Calculated properties

compound	space group	system	functional	result
Y$_2$SiSe	I4$_1$/amd, #141	(1 1 0) surface, t$_{film}$ = 8.1 Å	HSE06	WF 3.75 eV
Mo2Ru5	R-3m	(10-11) surface, 9.3 Å film	r2SCAN+D3(BJ)-ATM+SOC	DOS within ~0.2 eV of E$_F$ 1.213 states/eV per atom
Cs2UO4	I4/mmm	(100) surface, 4.4 Å film	PBEsol+U	ionisation energy 3.82 eV
Ti$_5$AlPb$_2$	I4/mcm, #140	(1 0 1) surface, t$_{film}$ = 4.6 Å	HSE06	WF 3.98 eV